Computed values

At the HSE06 hybrid DFT level, Au at the Zr position (Au<sub>Zr</sub>) in HfZrO<sub>4</sub> (space group #65) shows an emission FWHM at 300 K for hole capture in charge state -2 of 0.76 eV. At the HSE06 hybrid DFT level, Ag at the Zr position (Ag<sub>Zr</sub>) in polar orthorhombic ZrO<sub>2</sub> shows an emission bandwidth at 300 K for electron capture by a center of charge -2 of 0.68 eV. According to DD-RSH-CAM, In at the Ti position (In<sub>Ti</sub>) in anatase TiO<sub>2</sub> (remark: this method missed its lab check on levels) has an emission bandwidth at 300 K for electron capture by a center of charge 0 of 0.77 eV. At the DD-RSH-CAM level, Ni at an interstitial site (Ni<sub>i</sub>) in InAl<sub>7</sub>N<sub>8</sub> (space group #8) (atomically ordered alloy) (remark: a lower state may be missing; this method missed its lab check on levels) shows an emission FWHM at 300 K for hole capture in charge state +1 of 0.79 eV. According to DD-RSH-CAM, In at the Nb position (In<sub>Nb</sub>) in ferroelectric LiNbO<sub>3</sub> (space group #161) (remark: a charge may not be stable) has an emission bandwidth at 300 K for electron capture by a center of charge -1 of 0.83 eV. According to HSE06 hybrid DFT, Ni at an interstitial site (Ni<sub>i</sub>) in ScAl<sub>7</sub>N<sub>8</sub> (space group #8) (atomically ordered alloy) (remark: a lower state may be missing; this method missed its lab check on levels) has an emission FWHM at 300 K for hole capture in charge state 0 of 0.61 eV. At the HSE06 hybrid DFT level, Hf at the Al position (Hf<sub>Al</sub>) in alpha-Al<sub>2</sub>O<sub>3</sub> (space group #167) (remark: this method missed its lab check on levels) shows an emission FWHM at 300 K for hole capture in charge state 0 of 0.75 eV. At the DD-RSH-CAM level, Zn at the Al position (Zn<sub>Al</sub>) in AlN (remark: a lower state may be missing; this method missed its lab check on levels) shows an emission bandwidth at 300 K for electron capture by a center of charge 0 of 0.62 eV.